Computed values

HSE03 run on GaAlAs2 in P-4m2, +5.4% shear strain between [100] and [001] finished: calculated band gap E_g = 1.53 eV
vdW-DF3-opt2 run on MgPtNiIn in F-43m, -1% uniaxial strain along [111] finished: electronic DOS in a window of about ±0.2 eV centered on the Fermi energy = 0.504 states/eV per atom, average band velocity magnitude at E_F = 6.807 10⁵ m/s, E(ε) − E(0) = 0.984 meV per atom, axial stress under uniaxial loading (tensile positive) = -1.903 GPa
vdW-DF run on Cd2AuZn3 in R-3m, +2% biaxial strain in the (0001) plane, other dimensions held finished: electronic DOS in a window of about ±0.2 eV centered on the Fermi energy = 0.252 states/eV per atom
DFT-PBEsol run on ScTi3Bi2P2 in P3m1 finished: electronic DOS in a window of about ±0.2 eV centered on the Fermi energy = 0.722 states/eV per atom, VRH shear modulus G = 41.22 GPa, E_Hill = 109.1 GPa, c11 = 132.2 GPa, c12 = 94.05 GPa, c13 = 81.25 GPa
rev-vdW-DF2 run on FePS4 in C2/m finished: ΔH_f = -0.44 eV/atom
MACE-MPA-0 (machine-learned potential) run on Pd3Pt2Ni3 in R3m, at 8 GPa finished: V/N = 13.5 Å³ per atom
hybrid DFT (HSE06) run on HfPdMnGa in F-43m (remark: without LO-TO splitting) finished: highest Γ-point phonon frequency = 231 cm⁻¹
DFT-PBEsol run on K2Cd in P6/mmm finished: Debye temperature (elastic) = 76.07 K
DFT-PBEsol run on Hf3Pt in Cmcm finished: calculated band gap E_g = 0.00 eV
hybrid DFT (HSE06) run on Zn2CdPb4STe6 in Cm, on the lattice of Zn2CdHg4STe6 finished: calculated band gap E_g = 0.98 eV
DFT-PBEsol run on LaLuV2O8 in I-4m2, -1.6% biaxial strain in the (100) plane finished: V/N = 13.5 Å³ per atom
HSE06+D3 run on Bi3InS6 in R3m, at 1 GPa finished: calculated band gap E_g = 1.46 eV